First-principles data

We ran MACE-MPA-0 (machine-learned potential) on Zr4Ta4HgAu3 (space group I4mm) and found that its C<sub>44</sub> is 60.28 GPa, its ν<sub>H</sub> is 0.348, its polycrystalline longitudinal sound velocity is 3.905 km s⁻¹, its isotropic aggregate V<sub>S</sub> is 1.883 km s⁻¹ and its Debye temperature Θ<sub>D</sub> from the average sound velocity is 233.5 K.
When tetragonal LuNiSiN (space group P4/nmm, no. 129) is calculated with SevenNet-l3i5 (machine-learned potential), the C<sub>44</sub> is 36.43 GPa, the ν<sub>H</sub> is 0.397, the polycrystalline longitudinal sound velocity is 4.926 km s⁻¹, the isotropic aggregate V<sub>S</sub> is 2.039 km s⁻¹ and the Debye temperature Θ<sub>D</sub> from the average sound velocity is 287.2 K.
When rhombohedral KCO<sub>3</sub> (space group R-3c, no. 167) is calculated with SevenNet-0 (machine-learned potential), the C<sub>44</sub> is 7.71 GPa, the ν<sub>H</sub> is 0.344, the polycrystalline longitudinal sound velocity is 3.824 km s⁻¹, the isotropic aggregate V<sub>S</sub> is 1.867 km s⁻¹ and the Debye temperature Θ<sub>D</sub> from the average sound velocity is 237.1 K.
When trigonal BaMgPd<sub>2</sub>Al<sub>2</sub> (space group P-3m1, no. 164) is calculated with PET-MAD-S 1.6 (machine-learned potential), the C<sub>44</sub> is 19.36 GPa, the ν<sub>H</sub> is 0.299, the polycrystalline longitudinal sound velocity is 4.238 km s⁻¹, the isotropic aggregate V<sub>S</sub> is 2.270 km s⁻¹ and the Debye temperature Θ<sub>D</sub> from the average sound velocity is 268.5 K.